DFT results

According to HSE06, a N-on-O substitution in hexagonal La4MnOS6 (No. 186) (on 1 of 4 sublattice sites) (remark: not the ground state; doubtful: it includes the strain energy of another functional's geometry) has a ΔE_sub of 5.59 eV. At the AM05 level, Ni substituting for Au (next to 6 Sb) in Au4GeSb3 (Pm-3m) (1 in 16) (remark: doubtful: it includes the strain energy of another functional's geometry) shows a ΔE_sub of -0.19 eV.